Simulation summary

With HSE06, we obtain for V_O near the SiO2/Si(110) interface (4.7 Å from interface 2 in a-SiO2, coordinated by 2 Si) (remark: one site in one model; a metastable level; this method missed its lab check) a defect level (+2/+1) above E_V of silicon of 0.59 eV, a depth of the (+2/+1) transition level below the Si conduction band edge of 0.53 eV, a (+2/+1) charge transition level above the VBM of amorphous SiO2 of 4.19 eV and an E_C − E_t (+2/+1, a-SiO2) of 3.28 eV.
Calculations on the gas-phase ion-pair formation e⁻ + MoO2Cl(OEt) → MoOCl(OEt)⁺ + O⁻ + e⁻ with CCSD(T)//ωB97X-D3(BJ) (remark: not checked against measurements; some of this molecule's thresholds have a large triples correction) yield a thermodynamic energy threshold E_thr at 0 K of 13.04 eV.
With optB88-vdW//rev-vdW-DF2, we obtain for an adlayer of (CH3)3CN on Si-terminated TaSi2(10-12) (2.04 nm² cell) (remark: not checked against measurements) an adsorbate formation energy, averaged over all adsorbates at 0.5/nm², with respect to CH4(g), NH3(g) and H2(g) of 1.43 eV, an adsorbate formation energy, averaged over all adsorbates at 1.0/nm², with respect to CH4(g), NH3(g) and H2(g) of 1.45 eV, an adsorbate formation energy, averaged over all adsorbates at 1.5/nm², with respect to CH4(g), NH3(g) and H2(g) of 1.48 eV, an adsorbate formation energy, averaged over all adsorbates at 2.0/nm², with respect to CH4(g), NH3(g) and H2(g) of 1.48 eV, an adsorbate formation energy, averaged over all adsorbates at 2.5/nm², with respect to CH4(g), NH3(g) and H2(g) of 1.57 eV and an adsorbate formation energy, averaged over all adsorbates at 2.9/nm², with respect to CH4(g), NH3(g) and H2(g) of 1.67 eV.
With BEEF-vdW + harmonic transition-state theory on rescaled rev-vdW-DF2 geometries and vibrations, we obtain for C out-diffusion at the Ir(100) surface (carbon at 1.7 atoms per nm², moving from its lowest energy minimum at depths of 2.15 to 4.3 Å to its lowest at depths up to 2.15 Å) (remark: the real surface reconstructs, unlike this one) a log₁₀(k/s⁻¹) at 200 °C of -5.9, a log₁₀(k/s⁻¹) at 300 °C of -2.6 and a log₁₀(k/s⁻¹) at 400 °C of -0.3.
Calculations on the first transition state in the aqueous cleavage of the Si-H bond of SiHF2-H by water (3 further explicit waters, in pure water, associative path; at this point: Si-O forms and H transfer) with ωB97M-V/SMD//B3LYP-D4 yield a Si–H(leaving group) Wiberg bond index of 0.85, a charge of the central Si in Knizia's intrinsic atomic orbital scheme of 1.47 e, a partial charge on the leaving hydrogen from intrinsic atomic orbital analysis of -0.24 e and a bond order (Wiberg) of the nascent Si–O bond of 0.41.
With r2SCAN+rVV10 on rev-vdW-DF2 geometries, we obtain for an ordered monolayer of the thiol C11H24S (R-SH → RS* + ½ H2, R = undecyl) on unmodified tungsten (110) (remark: not checked against measurements; a small difference, which magnifies errors) an energy change per molecule added on taking the packing density from 3.54 to 4.04 per nm² (negative if energy is released) of -2.8 eV and an energy change per molecule added on taking the packing density from 4.04 to 4.72 per nm² (negative if energy is released) of -3.4 eV.
With PBE0-D3(BJ)//ωB97X-D3(BJ), we obtain for the gas-phase dissociative electron attachment e⁻ + Si(NHtBu) → Si⁻ + NHtBu (remark: not checked against measurements) a thermodynamic energy threshold E_thr at 0 K of 2.69 eV.
With HSE06, we obtain for N_i in elemental silicon-I (charge 0, spin 1/2, about Cs symmetry, nucleus: Si with 1 N at 1.73 Å and 3 Si at 2.29 to 2.65 Å, with the most spin) (remark: the isotropic part lacks core polarization) an isotropic part of the ²⁹Si hyperfine tensor of -171 MHz and a silicon-29 dipolar hyperfine coupling constant (A∥ − A_iso)/2 of -49.0 MHz.
Calculations on H3O⁺-mediated In–P bond hydrolysis in InCl2(H2O)–PH2 (InP cluster model) in aqueous solution (3 extra explicit H2O, [etchant] = 1 M, hydrolysis pathway) with ωB97M-V/C-PCM//B3LYP-D4 (remark: this method missed its lab check; the metal has fewer neighbors than in many solids, so may react far more easily than its film; the metal may hold too few waters; ωB97M-V's barriers on metals are below measured ones) yield a ΔG‡(25 °C, largest rise from reactants or any earlier minimum) of 77.9 kJ mol⁻¹ and a log₁₀(k_TST/s⁻¹) per bond (25 °C, [etchant] = 1 M) of -0.9.
With LAK on r2SCAN geometries, we obtain for an O atom (bonded to 4 In; 3.11 Å from the defect) at an O vacancy holding two H (charge +2; as one H on metal and a hydroxyl; the missing O was bonded to 3 In; nearest metals In at 1.8 Å, In at 2.3 Å, In at 2.3 Å, In at 3.2 Å and In at 3.6 Å) in amorphous In-Ga-Zn-O (In:Ga:Zn = 10:1:1) (remark: such values missed their lab check; a learned potential made the glass) a ¹⁷O NMR quadrupolar coupling parameter C_Q of -1.10 MHz.
With r²SCAN, we obtain for an In atom (bonded to 5 O; 2.95 Å from the defect) at interstitial H (charge -1; as a hydroxyl; nearest metals Zn at 2.1 Å, Zn at 2.3 Å, Ga at 2.3 Å, In at 2.7 Å and In at 3.0 Å) in amorphous In-Ga-Zn-O (In:Ga:Zn = 2:1:1) (remark: not checked against measurements; a learned potential made the glass; it may ionize in a larger cell; metals trap two of the electrons, and in HSE06 such forms are almost never as stable as charge +1; without the cell's charged background, about 0.2 eV higher per unit of positive charge; with the core hole its sign may differ) an initial-state In 1s core-level binding energy shift relative to the In average in the defect-free film of -0.28 eV and an In 1s binding energy shift without final-state effects, relative to the same atom in the absence of the defect of -0.07 eV.
With rev-vdW-DF2, we obtain for the reaction SiHI* → SiI* + H* on Si-terminated ZrSi2(021) (axes c < a < b) a d(Si–H) at the transition state for the bond being cleaved of 2.02 Å, a magnitude of the TS imaginary frequency with the slab atoms held fixed of 757 cm-1, a Q_ads^TS (Bader, net) of -0.57 e and an E_ZPE(TS) − E_ZPE(IS) of -0.08 eV.